| formula | system | method | remark | Ti 2p3/2 relative binding energy (substrate line set to zero) [eV] | initial-state contribution to the Ti 2p3/2 core-level shift relative to the substrate peak [eV] | final-state (screening) contribution to the Ti 2p3/2 binding energy shift from the substrate line [eV] |
|---|---|---|---|---|---|---|
| clean (100) surface of TiN | surface Ti atom (bonded to 5 N, and to Cl of the adsorbate; 0.1 Å below the adsorbate-free surface's top heavy atom) beside intact adsorbed SiMe3Cl, coverage 0.86 per nm² | r2SCAN ΔSCF on r2SCAN+rVV10 geometries | its lab check passed, but had no case like this; at best metastable, as a reacted form is lower | 0.09 | 0.18 | -0.09 |
| clean C54 TiSi2(001) surface | surface Ti atom (bonded to 7 Si, and to Cl of the adsorbate; 0.1 Å above the adsorbate-free surface's top heavy atom) beside reacted HCl (split into Cl (on Ti) and H (on Si and Ti)), coverage 0.64 per nm² | r2SCAN ΔSCF on r2SCAN+rVV10 geometries | its lab check passed, but had no case like this; the thin slab distorts; the surface is metastable, as it has a lower form; includes a rearrangement of the slab; other products may be lower | 0.70 | 1.05 | -0.35 |